K3Cu3As2S6 (space group #2)
functional: hybrid DFT (HSE06)
E_f: -0.64 eV per atom

Nb2Cr3Ni7P11S2 (space group P3m1)
functional: DFT (r2SCAN)
E_f: -0.58 eV per atom

Zn15Hf16RuO48 (space group #146)
functional: hybrid DFT (HSE06)
E_f: -2.70 eV per atom

Mo7N13 (space group #164)
functional: r2SCAN+rVV10
E_f: -0.50 eV per atom